Simulation summary

AlN(0001) with three OH and one H2O per four surface Al atoms (one adsorbate on each), band of the Al-O stretch of OH bonded to Al (mixed with the motion of the slab's own bonds; the lower in wavenumber of 2 such; 8 modes per cell), 1.0 nm² surface cell by PBEsol (remark: the slab has an unscreened polarization field) → harmonic wavenumber (intensity-weighted mean) 683 cm-1
SiO2(101) (α-cristobalite, 4.9 single silanols/nm²), band of the antisymmetric C-H stretch of CH3 bonded to Si (6 modes per cell) at the reacting site before the step O-SiMe3* + BCl3 → O-BCl2* + SiMe3Cl (earlier: SiMe3(NMe2) binds at O-H and loses NMe2 as HNMe2), 1.6 nm² surface cell by PBEsol (remark: such values missed their lab check in r2SCAN+rVV10) → harmonic wavenumber (intensity-weighted mean) 3036 cm-1
Ru(0001) with no preadsorbed species, band of the twist of CH2 bonded to O and Ru (mixed with the rock of CH2 bonded to O and Ru; one mode per cell) at the reacting site after the step OMe* → H2C=O* + H* (earlier: OMe is adsorbed alone), 1.0 nm² surface cell by PBEsol (remark: such values missed their lab check in r2SCAN+rVV10; the product may have lower forms) → harmonic wavenumber 1122 cm-1
hydroxylated monoclinic HfO2(001), with 7.6 bridging OH per nm², band of the bend of OH bonded to two Hf (the 3rd highest in wavenumber of 4 such; 2 modes per cell) at the reacting site before the step O-H* + (O)2HfCl2* → (O)3HfCl* + HCl (earlier: HfCl4 binds at O-H and loses Cl as HCl, then the grafted group loses Cl as HCl to another O-H; one surface proton had also moved), 1.1 nm² cell by r2SCAN+rVV10 (remark: such values missed their lab check in r2SCAN+rVV10) → harmonic wavenumber (intensity-weighted mean) 715 cm-1